Simulation summary

1. C8H10N14O4 (P-1), (001) in-plane biaxial strain of -2%: HSE06+D3 longest distance from H to its first shell of neighbours 1.085 Å
2. C4H5N3O5 (P-1), at a pressure of 1 GPa: r2SCAN+D3(BJ) longest distance from H to its first shell of neighbours 1.075 Å, change in volume -5.040 %
3. C12H10CuN12 (P-1), (001) in-plane biaxial strain of +1.5%: r2SCAN+D3(BJ) longest distance from H to its first shell of neighbours 1.083 Å, strain normal to the (001) plane -1.196 %
4. C3H5N9 (P-1), at 3 GPa: r2SCAN+D3(BJ) longest distance from H to its first shell of neighbours 1.090 Å, change in volume -12.55 %
5. C20H17ClN2O4 (P1): HSE06+D3 longest distance from H to its first shell of neighbours 1.091 Å
6. C14H4S12 (P-1), (010) in-plane biaxial strain of -1.2%: r2SCAN+D3(BJ) longest distance from H to its first shell of neighbours 1.083 Å, strain normal to the (010) plane 1.065 %
7. C10H5Cl2NO2 (P-1), at a pressure of 2 GPa: HSE06+D3 longest distance from H to its first shell of neighbours 1.083 Å, change in volume -11.87 %
8. C8H6S2 (P2_1/c), under uniaxial strain of -1.5% in the [001] direction: HSE06+D3 longest distance from H to its first shell of neighbours 1.082 Å, mean transverse strain 0.653 %
9. CH8N4O4S (P-1), at a pressure of 2 GPa: r2SCAN+D3(BJ) longest distance from H to its first shell of neighbours 1.049 Å, change in volume -8.797 %
10. C4H4GaI3N2 (P-1), (001) in-plane biaxial strain of +1.6%: r2SCAN+D3(BJ) longest distance from H to its first shell of neighbours 1.083 Å, strain normal to the (001) plane -1.149 %
11. C9H5F3MoO3 (P1), at 2 GPa: r2SCAN+D3(BJ) longest distance from H to its first shell of neighbours 1.076 Å
12. C4H8N10O8 (P-1), (001) in-plane biaxial strain of +3%: r2SCAN+D3(BJ) longest distance from H to its first shell of neighbours 1.037 Å, strain normal to the (001) plane -3.116 %